DFT results

Task: estimate the LAK on r²SCAN geometries result for an O atom (of a hydroxyl; neighbours Ga at 1.91 Å (which has 4 O), In at 2.08 Å (5 O); H at 0.989 Å; 0.99 Å from the defect) at interstitial H (charge +1; as a hydroxyl; nearest metals Ga at 2.4 Å, Ga at 2.5 Å, In at 2.7 Å, Ga at 2.8 Å and In at 3.5 Å) in a-InGaZnO4 (low density, 5.53 g/cc) (remark: such values missed their lab check; a learned potential made the glass).
Answer: oxygen-17 quadrupolar coupling C_Q 6.20 MHz and ηQ 0.72